First-principles data

Mn2NiPd (P4/mmm) by GGA-PBEsol -> mixing energy relative to MnPd and MnNi in the P4/mmm structure 49.81 meV/atom